compound	symmetry	case	method	result
InGaAl₂N₄	No. 6	uniaxial [100] strain of +1.5%	PBEsol	energy relative to the unstrained cell 2.440 meV/atom; uniaxial stress, positive in tension 4.530 GPa
HfSnSe2S2	-	sheet, +1.6% uniaxial strain in its plane, at right angles to a shortest lattice vector	RPBE	energy relative to the unstrained cell 1.018 meV/atom; uniaxial stress, positive in tension 0.418 N/m
Ag	No. 225	uniaxial [110] strain of -1.5%	MACE-MPA-0 (machine-learned potential)	energy relative to the unstrained cell 1.041 meV/atom; uniaxial stress, positive in tension -1.292 GPa
Ti₂Si₃C₅	No. 160	biaxially strained by +3% in the (0001) plane	r2SCAN	energy relative to the unstrained cell 26.18 meV/atom; mean in-plane stress, positive in tension 11.81 GPa
BiSbTe₃	No. 160	uniaxial [11-20] strain of +0.75%	PET-MAD-S 1.6+D3(BJ) (machine-learned potential)	energy relative to the unstrained cell 0.237 meV/atom; uniaxial stress, positive in tension 0.296 GPa
Cd₅S₃Se₂	No. 160	biaxially strained by -1% in the (0001) plane	Stillinger-Weber (force field)	energy relative to the unstrained cell 2.103 meV/atom; mean in-plane stress, positive in tension -1.317 GPa
matlockite (PbFCl)	No. 129	biaxially strained by -1.5% in the (001) plane	LDA	energy relative to the unstrained cell 2.377 meV/atom; mean in-plane stress, positive in tension -1.351 GPa
CoPtCu	P3m1	-1.6% biaxial strain in the (0001) plane	MACE-MPA-0 (machine-learned potential)	energy relative to the unstrained cell 8.542 meV/atom; mean in-plane stress, positive in tension -6.717 GPa
ZrTi₃O₈	No. 12	biaxially strained by -2% in the (001) plane	PET-MAD-S 1.6 (machine-learned potential)	energy relative to the unstrained cell 8.664 meV/atom; mean in-plane stress, positive in tension -6.298 GPa
Pb₄SeSTe₂	No. 123	applied [001]–[110] shear of +3%	PBEsol	energy relative to the unstrained cell 1.050 meV/atom; shear stress 0.408 GPa
In₇NP₆	No. 44	applied [010]–[001] shear of +1.2%	PET-MAD-S 1.6+D3(BJ) (machine-learned potential)	energy relative to the unstrained cell 0.575 meV/atom; shear stress 0.604 GPa
ZrSSe	-	sheet, +1% biaxial strain in its plane	SevenNet-l3i5+D3(BJ) (machine-learned potential)	energy relative to the unstrained cell 1.950 meV/atom; mean in-plane stress, positive in tension 0.773 N/m